Calculated properties

Task: estimate the DFT-PBE result for ScNbO$_4$ (P$\bar{4}$m2) (pressure: 10 GPa).
Answer: a-axis lattice constant 3.467 angstrom, lattice parameter c 5.103 angstrom, density ρ 5.464 g/cm^3, mean nearest-neighbour (NN) spacing 2.002 angstrom, shortest center-to-vertex distance in the Sc coordination polyhedron 2.035 angstrom and longest Sc–X distance (X = first-shell neighbor) 2.035 angstrom